Computed values

[PBEsol] cubic ReCa₂LiO₆ (Fm3̄m, no. 225): theoretical minimum vertical band gap = 1.758 eV
[PBEsol] orthorhombic Mg₂HgS₂Se (Imm2, no. 44): theoretical minimum vertical band gap = 1.331 eV